DFT results

NiP2 in Pnnm | BLYP | density of states within about 0.4 eV of the Fermi level: 0.242 states/eV per atom
rhombohedral potassium niobium oxide | PBEsol | calculated widest gap near the Fermi level: 2.172 eV | calculated gap between filled and empty levels: 2.172 eV
Mg$_{6}$Te$_{5}$Se in C2/m | PBEsol | bulk modulus: 52 GPa
Ca$_{3}$Pd (010) surface in Pnma, 9.6 Å film | HSE06 (remark: doubtful: it includes the strain energy of another functional's geometry) | surface energy: 0.51 J/m2
HfTaTi$_{2}$Se$_{8}$ in Cm, neutral interstitial H ($\mathrm{H_{i}}$), 36-atom cell, from the pure elements | MACE-MPA-0 (machine-learned potential) (remark: doubtful: it includes the strain energy of another functional's geometry) | defect formation energy: 0.67 eV
Ba$_{3}$CoC$_{4}$ in P-1 | PBEsol | calculated band gap: 0.00 eV
La$_{6}$NiSn$_{2}$ (111) surface in Fm-3m, 5.9 Å film | PBEsol | work function: 2.84 eV
ordered Ta$_{0.25}$Nb$_{0.75}$Al$_{3}$ in P2/m, neutral Ta-on-Al antisite defect ($\mathrm{Ta_{Al}}$) (site 3 of 6), 32-atom cell | BEEF-vdW | density of states within about 0.4 eV of the Fermi level: 0.281 states/eV per atom
Gd2S3 in Pnma, (001) surface, 15.1 Å film | HSE12 | largest spin moment on one atom: 7.027 μB
Mg$_{2}$MnCl$_{6}$, 2D slab | vdW-DF | ionization energy: 6.55 eV
NiAl2 in I4/mmm, (100) surface, 6.0 Å film | HSE06 (remark: doubtful) | density of states within about 0.2 eV of the Fermi level: 0.369 states/eV per atom
Ru$_{2}$PtNiAl$_{4}$ (11-20) surface in R-3m, 8.4 Å film | HSE06 (remark: doubtful) | density of states within about 0.2 eV of the Fermi level: 0.298 states/eV per atom
RaBe$_{2}$P$_{2}$ in I4/mmm | PBEsol (remark: without LO-TO splitting) | top optical phonon: 563 cm-1
Ga$_{3}$AlAs$_{2}$Sb$_{2}$ (010) surface in Cm, 10.5 Å film | sX-LDA | calculated smallest direct gap: 0.920 eV
P8Se11S in P1 | r²SCAN+D3(BJ) (remark: doubtful) | hole mass (harmonic mean over directions): 1.564 m_e
triclinic bismuth orthoniobate, Ta-for-Nb substitution ($\mathrm{Ta_{Nb}}$) (site 2 of 2), 1 in 4 | HSE06 (remark: doubtful: it includes the strain energy of another functional's geometry) | substitution energy: -0.66 eV
Pd$_{2}$InSb in P-6m2, Ga-for-Sb substitution ($\mathrm{Ga_{Sb}}$), 1 in 8 | TPSS (remark: doubtful: it includes the strain energy of another functional's geometry) | substitution energy: 0.04 eV
SrSnO3 in Cmcm, (110) surface, 9.2 Å film | SevenNet-l3i5 (machine-learned potential) | surface energy: 0.95 J/m2
Ni$_{3}$InAl$_{2}$ in P4/mmm | PBEsol | energy of formation: -0.49 eV/atom
Cd$_{3}$Zn$_{3}$S$_{4}$Se$_{2}$ in C2 | PET-OMAD-S (machine-learned potential) | lowest optical phonon at the zone centre (negative if imaginary): 54.90 cm⁻¹
MgY$_{2}$S$_{3}$ (100) surface in I4/mmm, 7.6 Å film | vdW-DF3-opt2 (remark: doubtful: it includes the strain energy of another functional's geometry) | surface energy: 1.23 J/m2
CrNi$_{3}$S$_{4}$ in P-43m, neutral interstitial B ($\mathrm{B_{i}}$), 32-atom cell | PBEsol | density of states within about 0.4 eV of the Fermi level: 0.644 states/eV per atom | net spin moment of the cell: 0.000 μB | largest spin moment on one atom: 0.000 μB
Ba$_{2}$CaPd$_{3}$O$_{6}$ in Fmmm, Cu-for-Pd substitution ($\mathrm{Cu_{Pd}}$) (site 2 of 2), 1 in 6 | HSE06 | calculated widest gap near the Fermi level: 3.062 eV | calculated gap between filled and empty levels: 3.062 eV | net spin moment of the cell: 1 μB | largest spin moment on one atom: 0.672 μB
L12 TaRh3 in Pm-3m | r2SCAN | density of states within about 0.4 eV of the Fermi level: 0.559 states/eV per atom